Crystal; Space group; Method; Remark; Result; measured
La₆RuI₁₀; P-1; hybrid DFT (HSE06); -; computed smallest direct gap 0.51 eV; -
Ba₂HfZrO₆; Fm-3m; hybrid DFT (HSE06); -; "computed smallest direct gap 4.91 eV; bandgap calculated with spin–orbit coupling (SOC) 4.86 eV"; -
PbSe; Cmcm; hybrid DFT (HSE06); -; computed smallest direct gap 1.29 eV; PbSe (rocksalt, Fm-3m): smallest direct gap = 0.29 eV (300 K, direct)
RbNaDy₂O₄; P6₃/mmc; hybrid DFT (HSE06); 4f levels left out; "computed smallest direct gap 5.49 eV; bandgap calculated with spin–orbit coupling (SOC) 5.44 eV"; -